[r2SCAN] Ni5CuGe3 in #193: shear modulus G = 55 GPa, Young's modulus (Y) = 151 GPa